We ran r²SCAN+rVV10 on Y2MgTe4 (Fd-3m) and found that its energy above the convex hull is 12 meV/atom, its cohesion energy is 4.42 eV per atom, its mass density is 4.86 g/cm3 and its ΔE_f with SOC is -1.476 eV per atom.
When HfVO4 (P2/c) (at 600 K) is calculated with r²SCAN+U, the κ_L along a is 4.7 W m⁻¹ K⁻¹, the κ_ph ∥ b is 3.2 W m⁻¹ K⁻¹ and the c-axis lattice thermal conductivity is 4.8 W m⁻¹ K⁻¹.